DFT results

compound	space group	case	method	remark	result
zinc-blende SiGe	F-43m	Pd on Si's site, an ordered alloy, net spin 1 μB at charge -1 and 0 μB at charge -2	DFT-HSE06	the spin is unsure; such barriers missed their lab check, and real ones can be far lower	classical capture barrier from the configuration-coordinate curves (electron capture at charge -1) 0.02 eV; Marcus capture barrier (electron capture at charge -1) 0.02 eV; Marcus capture barrier (hole capture at charge -2) 1.48 eV
Si–N bond rupture upon HF attack on the silicon nitride model compound Si(NHSiH₃)₂(OH)-NHSiH₃ in aqueous media	-	3 further explicit waters, etchant at 1 mol/L, associative path	ωB97M-V/C-PCM//B3LYP-D4	this method missed its lab check	Gibbs energy of the reactant complex relative to the separated reactants (25 °C) 36.5 kJ/mol; Gibbs energy of the first transition state relative to the separated reactants (Si-F forms, 25 °C) 55.2 kJ/mol; Gibbs energy of the first intermediate relative to the separated reactants (adduct, 25 °C) -2.3 kJ/mol; Gibbs energy of the second intermediate relative to the separated reactants (adduct, 25 °C) 2.1 kJ/mol; Gibbs energy of the second transition state relative to the separated reactants (Si-N breaks, 25 °C) 7.9 kJ/mol; Gibbs energy of the product complex relative to the separated reactants (25 °C) -28.9 kJ/mol
alpha-Al₂O₃	-	Na(Al) center, charge -2	DFT-r2SCAN	-	Bader charge of O (mean over 3 atoms 2.0 Å from the defect's centre) -1.65 e; Bader charge of O (mean over 3 atoms 2.2 Å from the defect's centre) -1.66 e; Bader charge of Al (one atom 2.7 Å from the defect's centre) 2.52 e; Bader charge of Al (mean over 3 atoms 2.8 Å from the defect's centre) 2.52 e; Bader charge of Al (mean over 3 atoms 3.1 Å from the defect's centre) 2.52 e; Bader charge of O (mean over 2 atoms 3.2 Å from the defect's centre) -1.69 e
polar o-Hf₀.₅Zr₀.₅O₂ with 6.25% of the cations replaced by Sc and 1.56% of the O sites left vacant as compensation	-	(001) film at +3% biaxial strain, one quasi-random Hf15Zr15Sc2O63 cell	DFT (LDA)	not checked against measurements	lattice constant a 5.343 Å; lattice constant b 5.146 Å; lattice constant c 4.931 Å
CH₃CHNCH₃_ads → CH₃CNCH₃_ads + H_ads step on the Ru/Si-terminated surface of CsCl-type RuSi(110)	-	-	rev-vdW-DF2	this method missed its lab check	activation barrier from the adsorbed reactant 0.43 eV; energy of the transition state relative to the gas-phase reactant -0.66 eV
Ir(CO)₂(ads) → Ir(CO)(ads) + CO(ads) on Ir(211)	-	-	rev-vdW-DF2	this method missed its lab check	activation barrier from the adsorbed reactant 0.08 eV
gaseous ZrS2⁻	-	doublet, anion of: zirconium disulfide	ωB97X-D3(BJ)	-	Zr-S distance (center to ligand) 2.250 Å; S-Zr-S angle 120 degrees
surface dissociation step AlHI₂* + * → AlHI* + I* on Al/Ni-terminated NiAl(110)	-	-	optB88-vdW//rev-vdW-DF2	this method puts whole depositions too far uphill	reaction energy (each species adsorbed separately) 0.01 eV
bare W(110) versus amorphous Si3N4 with 4.3 NH2 and 4.3 NH per nm²	-	initial uptake of Mo(CO)6 after the inhibitor butanal (100 Pa; a layer with a one-molecule gap in each cell wherever it stays), precursor at 10 Pa	transition-state theory on r2SCAN+rVV10 (no better than guessing on published processes)	this method missed its lab check on sticking probabilities; first steps on ideal surfaces, not a film's selectivity; one patch of a glass that a learned potential made; the slab has a lower form; this approach missed its lab check on selectivity; uptake on W(110) may be too high	log10 of the uptake rate on W(110) over that on Si3N4 (150 °C) 11.8; log10 of the uptake rate on W(110) over that on Si3N4 (250 °C) 10.3; log10 of the uptake rate on W(110) over that on Si3N4 (350 °C) 9.3
isolated neutral Ga–Nb atom pair	-	lowest electronic state found, relative to the separate atoms	scalar-relativistic CCSD(T)	not checked against measurements; less sure, as one determinant describes the pair poorly	interaction energy (1.5 Å apart) 16.42 eV; interaction energy (1.6 Å apart) 10.22 eV; interaction energy (1.8 Å apart) 3.476 eV
beta-Si3N4	P63/m	B on Si's site next to C on N's site, charge +1, spin 1/2, on the N site with 3 Si at a mean 1.73 Å, about C1 symmetry, nucleus: Si with 4 N at 1.70 to 1.91 Å, 2.71 Å from the atom with the most spin	DFT-HSE06	-	net spin on the atom (in its Voronoi cell) 0.010 electrons; net s spin on the atom (in its PAW sphere) 0.002 electrons; net p spin on the atom (in its PAW sphere) 0.005 electrons
clean InN (112̄0)	-	reaction Si (adatom) + In (top layer) → Si (top layer) + In (adatom) (an adatom's exchange into the top layer), 1.40 nm² cell	r2SCAN+rVV10	not checked against measurements	activation barrier 0.08 eV; reverse barrier 2.50 eV
cubic PdAl	P2₁3	Pdᵢ center	DFT-r2SCAN	not checked against measurements	migration volume 0.5 Å³; Vineyard attempt frequency 2.8 THz; magnitude of the saddle's imaginary frequency 1.6 THz
freestanding (101)-oriented HfO₂ thin film 8 cation layers thick, cut from the ferroelectric orthorhombic Pca2_1 phase	-	polar axis c, at -1.5% biaxial strain, bare, faces named by its polarization as cut	HSE06 on r2SCAN+rVV10 geometries	not checked against measurements	energy of the equally strained crystal that it was cut from relative to the bulk monoclinic (P21/c) phase without strain 95.0 meV per cation
the aqueous cleavage of the In-N bond of [In(OH)3-NH2]⁻ (a cluster model of InN in an alkali) by F⁻	-	3 further explicit waters, etchant at 1 mol/L, a path on which the metal first binds the new group	ωB97M-V/C-PCM//B3LYP-D4	this method missed its lab check; continuum solvation is poor at so high a charge; includes the metal's uptake of water; the metal may hold too few waters	Gibbs energy of the reactant complex relative to the separated reactants (25 °C) -16.6 kJ/mol; Gibbs energy of the first transition state relative to the separated reactants (In-F forms, 25 °C) 4.8 kJ/mol; Gibbs energy of the intermediate relative to the separated reactants (with the bond whole and a new group other than water on the metal, 25 °C) -13.5 kJ/mol; Gibbs energy of the second transition state relative to the separated reactants (In-N breaks, 25 °C) 5.5 kJ/mol; Gibbs energy of the product complex relative to the separated reactants (25 °C) -11.3 kJ/mol
(111) surface of TiN with a full oxygen overlayer where the next nitrogen layer would lie and hydrogen on every third oxygen atom	-	F atom (bonded to Ti of the surface; one of 2 alike) of reacted XeF2 (split into Xe (with no bond to the surface) and 2 × F (on Ti)), coverage 1.08 per nm²	r2SCAN+rVV10	an idealized termination; other products may be lower	bond length F-Ti (to the surface) 1.80 Å; height above the adsorbate-free surface's top heavy atom 2.4 Å
gaseous CCl2I2⁺	-	doublet, rearranged, cation of: dichlorodiiodomethane	ωB97X-D3(BJ)	-	shortest C-Cl distance 1.716 Å; shortest C-I distance 2.149 Å
wurtzite GaN with Be on 6.25% of the cation sites and compensating vacancies on 2.08% of the N sites	-	stress-free, one quasi-random Ga45Be3N47 cell	r2SCAN+rVV10	not checked against measurements	electromechanical coupling kt² 1.7 %
a-InGaZnO₄	-	O atom (bonded to 2 In and 2 Zn; 3.97 Å from the defect) at interstitial H (charge +1; as a hydroxyl; nearest metals Zn at 2.3 Å, Zn at 2.3 Å, Zn at 2.5 Å, In at 2.6 Å and Ga at 2.9 Å)	LAK on r2SCAN geometries	such values missed their lab check; a learned potential made the glass	quadrupole coupling C_Q of ¹⁷O 2.86 MHz
SiH₂F₂ adsorbate on Mo(111)	-	-	detailed balance with unit sticking on r2SCAN+rVV10//rev-vdW-DF2	the same calculation in rev-vdW-DF2 missed its lab check on binding energies; some starts fell apart, so it may be short-lived	log10 of the desorption rate constant in s⁻¹ (200 °C) -2.0; log10 of the desorption rate constant in s⁻¹ (300 °C) 1.2; log10 of the desorption rate constant in s⁻¹ (400 °C) 3.4
bare Cu(111) vs. methylated amorphous SiO₂ standing in for SiOCH, σ(Si-CH₃) = 2.8 nm⁻², σ(OH) = 1.4 nm⁻²	-	initial uptake of bis(cyclopentadienyl)ruthenium after the inhibitor (dimethylamino)trimethylsilane (100 Pa; a full layer wherever it stays), precursor at 10 Pa	transition-state theory on rev-vdW-DF2//r2SCAN+rVV10 (no better than guessing on published processes)	this method missed its lab check on sticking probabilities; first steps on ideal surfaces, not a film's selectivity; one patch of a glass that a learned potential made; the slab may have a lower form; this approach missed its lab check on selectivity; uptake on Cu(111) may be too high	log10 of the uptake rate on Cu(111) over that on SiOCH (150 °C) 21.2; log10 of the uptake rate on Cu(111) over that on SiOCH (250 °C) 16.3; log10 of the uptake rate on Cu(111) over that on SiOCH (350 °C) 13.2
first intermediate in the aqueous cleavage of the Si-O bond of SiF3-OSi(OSiH3)3 (a cluster model of SiO2) by HF with H3O⁺	-	3 further explicit waters, etchant at 1 mol/L, its parts already together, associative path; at this point: adduct	B3LYP-D4/C-PCM	-	Si-O distance (bond to the leaving group) 1.650 Å
cubic W	Im3̄m	free-standing wire, 0.86 nm across and running along [111],, 10 atoms per repeat	RPBE on rescaled r2SCAN geometries	not checked against measurements	excess energy over the bulk crystal (0 K) 1.591 eV/atom; excess energy per nominal surface area (0 K) 3.38 J/m²
missing gallium atom with added H near the interface of amorphous HfO₂ on amorphous InGa₃Zn₂O₈	-	3.0 Å into the amorphous InGa3Zn2O8 from interface 1	DFT-HSE06	one site in one model; the glass itself may hold the carrier; the passivant doesn't stay bonded at the defect; the defect moves or rebonds away from this site; includes a wider rearrangement of the stack; its depth differs with its charge; this method missed its lab check	transition level above valence band of amorphous InGa3Zn2O8 (+3/+1) 0.99 eV
formation of [IrCl₂(H₂O)₄]⁺ from [IrCl(H₂O)₅]²⁺ and Cl⁻ in water with loss of H₂O	-	-	r2SCAN-D4/SMD//B3LYP-D4 with no outer waters	the same calculation in ωB97M-V/SMD missed its lab check; the method's mean absolute error on like measurements is 8.8 log units; a structure keeps a stray imaginary mode	log10 of the binding constant at 25 °C 13.1
Si₄O₅N₂ (amorphous)	-	one CO molecule, at one cell's bottleneck, in a ring of 6 Si, 1 N and 5 O atoms, centred 1.98 Å from the nearest atom of the undisturbed glass, closest contact C to O 2.39 Å	r2SCAN+rVV10	a learned potential made the glass; for the intact gas, which may also react with the glass	length of the hop over the barrier 7.4 Å; largest net move of an atom of the glass in the hop over the barrier 0.2 Å; barrier of that single hop from its shallower side (at coarser settings) 1.60 eV; barrier of that single hop from its deeper side (at coarser settings) 1.82 eV
gas-phase ion-pair formation e⁻ + GeMe2I2 → GeMe2I⁺ + I⁻ + e⁻	-	-	CCSD(T)//ωB97X-D3(BJ)	not checked against measurements	thermochemical threshold energy at 0 K 6.72 eV
gaseous Rh(EtCp)(cod)	-	cod: 1,5-cyclooctadiene	PBE0-D3(BJ)	-	dipole moment 0.45 D; HOMO energy -5.37 eV; theoretical HOMO-LUMO gap 5.14 eV; zero-point energy 850.2 kJ/mol; standard entropy at 298 K 506 J/(mol K)
cubic GaSb	F4̄3m	intrinsic stacking fault (ISF) on (111), under 2% tensile biaxial strain in the plane, repeated every 49 Å	HSE06 on r2SCAN geometries	not checked against measurements; the cell has little or no gap; a shift away from the gap comes only from the repetition	theoretical band gap narrowing -0.008 eV; valence band edge relative to the perfect crystal's -0.002 eV; conduction band edge relative to the perfect crystal's 0.006 eV
aqueous cleavage of the B-O bond of [B(OH)2F-OSiH3]⁻ (a cluster model of borosilicate glass) by acid hydrolysis with H3O⁺	-	3 further explicit waters, etchant at 1 mol/L, dissociative path	r2SCAN-D4/SMD//B3LYP-D4	this method missed its lab check	Gibbs energy of the reactant complex relative to the separated reactants (25 °C) -15.1 kJ/mol; Gibbs energy of the first transition state relative to the separated reactants (B-O breaks, 25 °C) 20.1 kJ/mol; Gibbs energy of the intermediate relative to the separated reactants (with the bond broken and nothing in its place, 25 °C) -2.8 kJ/mol; Gibbs energy of the second transition state relative to the separated reactants (B-O forms, 25 °C) 18.8 kJ/mol; Gibbs energy of the product complex relative to the separated reactants (25 °C) -1.7 kJ/mol
tetragonal La₃Ni₂B₂N₃	I4/mmm	r2SCAN structure	LAK + Boltzmann transport with a constant mean free path	the same calculation in r2SCAN missed its lab check; so anisotropic that a polycrystal's value can lie far from the mean	apparent carrier density from the size of the mean Hall coefficient at 295 K 1.88 ×10²² cm⁻³; Hall mobility at 295 K per nm of mean free path 2.21 cm²/(V s)
low quartz (SiO₂)	-	Bᵢ center, in its lowest form at each charge	DFT-r2SCAN	not checked against measurements	lowest principal value of the elastic dipole (positive if it expands the crystal) (charge -1, Fermi level at the valence band top) -0.5 eV; middle principal value of the elastic dipole (positive if it expands the crystal) (charge -1, Fermi level at the valence band top) 5.9 eV; highest principal value of the elastic dipole (positive if it expands the crystal) (charge -1, Fermi level at the valence band top) 14.9 eV